Sc2Ir2Zn [C2/c] | r2SCAN | Ir–Ir nearest-neighbor distance: 2.51 Å | shortest Ir–Zn distance: 2.54 Å | shortest Sc–Ir distance: 2.70 Å
MnFeNiSn [F-43m] | r2SCAN | shortest Fe–Sn distance: 2.61 Å | shortest Mn–Fe distance: 2.61 Å | shortest Mn–Ni distance: 2.61 Å
Ba2IrN2 [I4/mmm] | r2SCAN | shortest Ir–N distance: 1.83 Å | shortest Ba–N distance: 2.78 Å
TlCeFeS3 [Cmcm] | r2SCAN+rVV10 | shortest Fe–S distance: 2.31 Å | shortest Ce–S distance: 2.80 Å | shortest Tl–S distance: 3.26 Å
Ca3Mg3Zn8 [Immm] | r2SCAN | Zn–Zn nearest-neighbor distance: 2.55 Å | shortest Mg–Zn distance: 2.71 Å | shortest Ca–Zn distance: 3.10 Å
C18H8O2S2 [P2_1/c] | r2SCAN+rVV10 | shortest C–H distance: 1.08 Å | shortest C–O distance: 1.23 Å | C–C nearest-neighbor distance: 1.37 Å | shortest C–S distance: 1.69 Å
C7H7ClN4O [P-1] | r2SCAN+rVV10 | shortest C–H distance: 1.08 Å | N–N nearest-neighbor distance: 1.30 Å | shortest C–O distance: 1.33 Å | shortest C–N distance: 1.34 Å | C–C nearest-neighbor distance: 1.36 Å | shortest C–Cl distance: 1.72 Å
Y11Ni4In9 [Cmmm] | r2SCAN | shortest Y–Ni distance: 2.74 Å | shortest Ni–In distance: 2.94 Å | shortest Y–In distance: 3.13 Å